Computed values

crystal, symmetry, system, method, remark, result
otherwise bare GaN (10-10) face strained −3.0% parallel to the surface, -, "reaction NH3(g) + CH3* → NH2* + CH4(g) (exchange with a surface group; the molecule's H atom bonds to the surface group's C atom, and the rest of the molecule stays on the surface) at a surface Ga atom, H adsorbed on a neighbouring N atom, 1.24 nm² slab cell", rev-vdW-DF2//r2SCAN+rVV10, not checked against measurements, "reactant adsorption energy (negative if bound) -1.59 eV; reaction energy ΔE, separated reactants → separated products -0.76 eV; reaction energy to the adsorbed product state, referenced to the separated reactants, before desorption -0.96 eV; E_des of the gaseous product 0.20 eV"
an O vacancy in amorphous Ga-Zn oxide (Ga:Zn = 1:2), -, 156-atom sample no. 5, HSE06 + transition-state theory with r2SCAN prefactors, a learned potential made the glass; not checked against measurements, "activation energy for defect diffusion (charge +2, 100–400 °C) 1.62 eV; log10 of the diffusion pre-exponential factor D_0 in cm²/s, charge state +2, 100 to 400 °C 0.4"
SiO2 film on (1-100)-oriented 4H-SiC, -, Si atom (bonded to 1 F at 1.59 Å and 3 C at 1.86 to 1.87 Å; bonded to the added F; 0.3 Å into the 4H-SiC from the interface) at a Si dangling bond (backed by three C) with added F (charge 0; 0.5 Å into the amorphous SiO2 from the interface) in a stack, PBEsol ΔSCF on HSE06 geometries, atoms' shifts narrowly missed their lab check; one small model of the interface; the frozen core made Si's shifts 12% too large in test molecules, change in the same atom's Si 2p binding energy on introducing the defect 0.82 eV; initial-state contribution to the Si 2p core-level shift relative to the same atom without the defect 0.66 eV; final-state (screening) contribution to the Si 2p binding energy shift relative to the same atom in the defect-free structure 0.16 eV
chain-C6(ad) → 2 CCC(ad) on the Al termination of RuAl(100), -, chain-C6: a chain of bare carbon atoms, RPBE//rev-vdW-DF2, -, "intrinsic activation energy of the surface step, from the adsorbed reactant 2.24 eV"
F at the coincidence interface of Ir(111) with two sheets of graphene, -, "a single solute atom per 0.83 nm², 13:16 in-plane cell ratio, misoriented by 13.9°, graphene strained -0.5%/-0.5%", r2SCAN+rVV10, "the same calculation in r2SCAN missed its lab check; an idealized interface, with no sites tried inside the graphene", "effect of solute on work of separation, per solute atom, Rice-Wang (positive = cohesion-enhancing, negative = embrittling), Ir-side fracture surface carrying the solute -0.79 eV; areal change in interface separation energy caused by the solute, solute left on the Ir surface -0.15 J/m2"
orthorhombic TiSi2 (titanium disilicide), No. 63, "H at a vacancy trap on the Ti sublattice, hydrogen with 2 Si and 2 Ti in its coordination shell", r2SCAN, -, partial charge on hydrogen from Bader analysis -0.53 e; H Bader volume 5.0 Å³
reaction SOBr2(g) → SBr2(g) + O(g), -, -, B2GP-PLYP-D3(BJ)//ωB97X-D3(BJ), not checked against measurements, bond cleavage energy at 0 K 4.16 eV
the reaction CH3N(CH)CHCN(CH3)CH3* → CH3N(CH)CHCN(CH2)CH3* + H* on Co(0001), -, -, optB88-vdW//rev-vdW-DF2, the same calculation in rev-vdW-DF2 missed its lab check, "intrinsic activation energy of the surface step, from the adsorbed reactant 0.91 eV"
gaseous WO(OMe), -, name: methoxooxotungsten, CCSD(T)//ωB97X-D3(BJ), not checked against measurements; a ground state's spin is unsure, adiabatic ionization energy (AIE) 7.73 eV; adiabatic electron affinity EA_ad 1.44 eV; vertical detachment energy of the anion 1.50 eV
Ru(0001): cyclo[CH(CH2CH3)CH2CH2CH2CH2CH2]* → cyclo[C(CH2CH3)CH2CH2CH2CH2CH2]* + H*, -, -, RPBE//rev-vdW-DF2, "the reactant is unbound in this method, so this means little", "intrinsic activation energy of the surface step, from the adsorbed reactant 1.28 eV"
amorphous InGaZnO4 of low density (5.53 g/cm³), -, "O atom (of a hydroxyl; neighbours Zn at 1.94 Å (which has 4 O), Zn at 2.12 Å (4 O), In at 2.32 Å (5 O); H at 0.995 Å; 0.99 Å from the defect) at interstitial H (charge -1; as a hydroxyl; nearest metals Zn at 2.3 Å, Zn at 2.4 Å, Ga at 3.0 Å, In at 3.0 Å and Zn at 3.0 Å)", r2SCAN, "not checked against measurements; a learned potential made the glass; metals trap two of the electrons, and in HSE06 such forms are almost never as stable as charge +1; includes a lasting rearrangement of the glass; without the cell's charged background, about 0.2 eV higher per unit of positive charge; with the core hole its sign may differ", "initial-state O 1s core-level binding energy shift relative to the O average in the defect-free film 0.26 eV; O 1s binding energy shift in the initial-state approximation, relative to the same atom without the defect 0.97 eV"
gaseous SiF2Br, -, name: bromodifluorosilyl radical, binary-encounter-Bethe (BEB) theory on Hartree-Fock orbitals with an ωB97M-V threshold, not checked against measurements, total electron-impact ionization cross section at 10 eV 0.0307 Å²; total electron-impact ionization cross section at 12 eV 0.204 Å²; total electron-impact ionization cross section at 15 eV 0.990 Å²; total electron-impact ionization cross section at 20 eV 2.45 Å²; total electron-impact ionization cross section at 30 eV 4.94 Å²; total electron-impact ionization cross section at 50 eV 7.13 Å²
fourth transition state in the aqueous cleavage of the Si-N bond of SiF3-NHSiH3 (a cluster model of silicon nitride) by NH3, -, "3 further explicit waters, etchant at 1 mol/L, associative path; at this point: Si-N breaks", ωB97M-V/SMD//B3LYP-D4, -, Wiberg bond index of the Si–N bond to the leaving group 0.05; IAO atomic charge at the Si centre 2.00 e; IAO partial charge of the leaving nitrogen atom -1.02 e
free-standing (100) slab of polar orthorhombic (Pca21) HfO2 with 6 cation layers, -, "polar c axis, +1.5% in-plane biaxial strain, unpassivated", one-shot HSE06 on r2SCAN+rVV10 orbitals and geometries, not checked against measurements; it may have no barrier to the lower form; only metastable; the k-mesh can miss a band edge, E_ea relative to the bulk conduction-band edge (mean of both sides) 2.59 eV
yttrium–lead neutral-atom pair in isolation, -, "μ < 0 if Pb is δ−, lowest-energy electronic solution found", scalar-relativistic r2SCAN, -, electric dipole moment at an internuclear distance of 2.4 Å -2.90 D; electric dipole moment at an internuclear distance of 2.6 Å -3.29 D
tetragonal YIr4B4, No. 86, r²SCAN geometry, HSE06 + Boltzmann transport with a constant mean free path, the same calculation in r2SCAN missed its lab check; so anisotropic that a polycrystal's value can lie far from the mean, "normal Hall coefficient at 295 K (low field along a, negative for n-type conduction) 8.87 ×10⁻¹⁰ m³/C; low-field ordinary R_H (295 K, H ∥ c) 36.4 ×10⁻¹⁰ m³/C; orientationally averaged weak-field ordinary Hall coefficient at 295 K 18.0 ×10⁻¹⁰ m³/C"